First-principles data

## hydroxylated monoclinic ZrO2(-111), with 4.5 bridging OH per nm², P atom (in ClP; bonded to Cl, and to 2 O of the surface) of reacted PCl3 (split into ClP (on O) and 2 × Cl (on Zr)), coverage 0.75 per nm²
r2SCAN+rVV10 results
remark: other products may be lower
bond distance R(P–Cl): 2.21 Å
minimum adsorbate–substrate bond length d(P–O): 1.63 Å
d<sub>max</sub>(P–O) to the surface: 1.74 Å
vertical distance above the highest heavy atom of the adsorbate-free surface: 1.0 Å